Calculated properties

| crystal | symmetry | functional | modulus of rigidity (G) [GPa] | elastic modulus (E) [GPa] |
|---|---|---|---|---|
| potassium graphite (C8K) | - | r²SCAN+rVV10 | 80 | 194 |
| cubic Ag7MnO12 | F-43m, cubic | r²SCAN | 39 | 107 |
| trigonal Gd25Rh53 | P-3m1, trigonal | r²SCAN | 61 | 164 |
| hexagonal B3CaNa2Si3 | P63/mcm, hexagonal | r²SCAN | 68 | 160 |